DFT results

At the PBEsol on HSE06 geometries level, H at an interstitial site complexed with Fe at an interstitial site (H<sub>i</sub>–Fe<sub>i</sub>) in diamond cubic elemental silicon (charge 0, spin 3/2, about Cs symmetry, nucleus: Si with 4 Si at 2.34 to 2.42 Å and 1 Fe at 2.49 Å, 2.49 Å from the atom with the most spin) shows a net unpaired spin inside the atomic Voronoi polyhedron of 0.063 electrons. At the r2SCAN on HSE06 geometries level, P incorporated on the Si sublattice complexed with O incorporated on the C sublattice (P<sub>Si</sub>–O<sub>C</sub>) in 4H-carborundum (4H polytype, charge +2, spin 1/2, on the hexagonal site of C and the quasi-cubic site of Si, about Cs symmetry, nucleus: Si with 4 C at 1.87 to 1.92 Å, 3.09 Å from the atom with the most spin, mean of 2 alike) shows a net unpaired spin inside the atomic Voronoi polyhedron of 0.007 electrons.